Calculated properties

PbHfO3/Sr0.5Pb0.5HfO3 interface on a (001) LaInO3 substrate; a dielectric-dependent hybrid with spin–orbit coupling (remark: this method failed a lab check: barrier for electrons); conduction band offset of Sr0.5Pb0.5HfO3 with respect to PbHfO3: 0.951 eV
hexagonal Mg (0001) deposited on tetragonal TiGa3 (001); r2SCAN+rVV10; W_sep: 2.04 J/m^2; shortest nearest-neighbor distance across the interface: 2.76 Å; V_CPD: -0.497 eV
Fm-3m TaC(100) on Fm-3m K2SnCl6(100); r2SCAN+rVV10; shortest nearest-neighbor distance across the interface: 2.77 Å; interface dipole potential: 0.0423 eV
cubic AgBr (100) deposited on cubic BaSnO3 (100), coincidence cell 2; r2SCAN+rVV10; W_sep: 0.909 J/m^2; shortest nearest-neighbor distance across the interface: 2.63 Å; interface dipole potential: 1.19 eV
SrAuGa [Imm2]; r²SCAN; volume: 24 Å³ per atom
zinc-blende BeTe (110)/tetragonal GeO2 (110); r2SCAN+rVV10 with HSE06 band edges; valence band offset of BeTe with respect to GeO2: 3.39 eV; conduction band offset of BeTe with respect to GeO2: 2.02 eV
TiSi2/Si (001); r²SCAN; interfacial energy per unit area (γ_int): 1.54 J/m^2
hexagonal Nb4AlC3 (0001) deposited on orthorhombic InPO4 (112); r2SCAN+rVV10 with HSE06 band edges (remark: this method failed a lab check: a barrier's change between two metals on one substrate); n-type SBH: 0.560 eV; p-type SBH: 3.97 eV